First-principles data

Hf2 Ir6 Sc3 Zr1 (Cmmm); optB88-vdW (remark: doubtful: it includes the strain energy of another functional's geometry); E_form: -1.04 eV/atom
S4 Sn1 Ti1 (P2_1/c); HSE06 (remark: doubtful: it includes the strain energy of another functional's geometry); E_form: -0.62 eV/atom
Nb3 O10 V1 (P1); mBEEF (remark: doubtful: it includes the strain energy of another functional's geometry); E_form: -2.81 eV/atom
Hg4 Se4 Te1 Zn1 (Imm2); SCAN+rVV10 (remark: doubtful: it includes the strain energy of another functional's geometry); E_form: -0.24 eV/atom
Cd1 Se4 Sn3 (P4/mmm); r2SCAN+SOC (remark: doubtful: it includes the strain energy of another functional's geometry); E_form: -0.45 eV/atom
Al4 As4 Cd1 Se1 (R3m); r2SCAN-L (remark: doubtful: it includes the strain energy of another functional's geometry); E_form: -0.61 eV/atom
As1 Au1 Ca1 O6 Sr1 (Cm); MACE-MPA-0 (machine-learned potential); E_form: -1.84 eV/atom
Al5 Nb1 Ti2 (I4/mmm); PET-OMat-S (machine-learned potential); E_form: -0.38 eV/atom